Calculated properties

We ran HSE06-D3(BJ)//r²SCAN+rVV10 with a CCSD(T) cluster correction on the etch step (*Si)2GeCl2 + Cl2(g) → (*Si)GeCl3 + *SiCl (Cl2 breaking the Ge-Si back bond; once the site has reacted with 1 Cl2; Ge in place of the reacting Si atom) on Si(100)-(2×1), with one Cl on each dimer atom (1.18 nm² cell) (remark: not checked against measurements; includes the strain of a crowded layer) and found that its adsorption energy before reaction (negative if bound) is -0.17 eV and its reaction energy relative to the separated reactants is -2.24 eV.

When the reaction O-SiMe3* + NH2 → O-SiMe2(CH2)* + NH3 (hydrogen abstraction by a radical; following O-H* + SiMe3(NMe2) → O-SiMe3* + HNMe2; the grafted Si is bonded to one O of the surface) on α-cristobalite SiO2(101) surface with a single-silanol density of 4.9 nm⁻² (periodic surface cell, 1.63 nm²) is calculated with ωB97M-V//r²SCAN+rVV10 with a CCSD(T) cluster correction (remark: not checked against measurements), the adsorption energy before reaction (negative if bound) is -0.42 eV, the overall reaction energy, from separated reactants to separated products is -0.32 eV, the product-complex energy relative to the separated reactants (products adsorbed, not yet desorbed) is -0.46 eV and the product desorption energy is 0.14 eV.

We ran RPBE//r²SCAN+rVV10 on the etch step (*C)3SiH + HCl(g) → (*C)2SiHCl + *CH (HCl breaking the Si-C back bond) on H-terminated 4H-SiC(0001) (one H per surface Si atom) (supercell cross-section 0.98 nm²) (remark: not checked against measurements; on the hexagonally stacked one of this polytype's two terraces) and found that its reactant adsorption energy (negative if bound) is 0.04 eV and its product energy relative to the separated reactants is 1.72 eV.

We ran r²SCAN+rVV10 on the etch step (*Ge)2(*SiH)GeH + CF3(g) → (*Ge)2(*SiH)Ge• + CHF3(g) (CF3• taking H) on H-terminated Si0.5Ge0.5(100)-(2×1) surface with one H per dimer atom (1.22 nm^2 surface supercell) (remark: not checked against measurements; one random arrangement of the alloy) and found that its adsorption energy before reaction (negative if bound) is -0.19 eV, its net reaction energy including product desorption, relative to the separated reactants is -1.45 eV, its final-state energy before desorption, relative to the separated reactants is -1.62 eV and its E_des of the gaseous product is 0.18 eV.

We ran rev-vdW-DF2//r²SCAN+rVV10 on the etch step (*N)2(*NH)SiF + MeOH(g) → (*N)2SiF(OCH3)···*NH2 (MeOH adding across the Si-N back bond (to *NH)) on β-Si3N4 (0001) slab with 6.0 surface NH2 and 6.0 surface NH per square nanometer (1.50 nm^2 surface supercell) (remark: not checked against measurements) and found that its adsorption energy before reaction (negative if bound) is -0.45 eV and its reaction energy relative to the separated reactants is 0.65 eV.

We ran rev-vdW-DF2//r²SCAN+rVV10 on the reaction Si2H6(g) → SiH3* + SiH3* (dissociative adsorption) at the two atoms of one dimer (bare Si and bare Si) on otherwise H-covered Si0.75Ge0.25(001)-2×1 (2.41 nm² cell) (remark: not checked against measurements; one random arrangement of the alloy) and found that its adsorption energy before reaction (negative if bound) is -0.41 eV and its reaction energy from separated reactants to product is -2.48 eV.

When the reaction Ge-H* + Sn(NMe2)4 → Ge-Sn(NMe2)3* + HNMe2 (ligand exchange on a hydrogen-ended surface) on germanium (100)-(2×1) surface, dimer dangling bonds each saturated by one H (periodic surface cell, 1.28 nm²) is calculated with HSE06-D3(BJ)//r²SCAN+rVV10 (remark: not checked against measurements), the adsorption energy before reaction (negative if bound) is -0.88 eV, the overall reaction energy, from separated reactants to separated products is -1.65 eV, the product-complex energy relative to the separated reactants (products adsorbed, not yet desorbed) is -1.87 eV and the product desorption energy is 0.22 eV.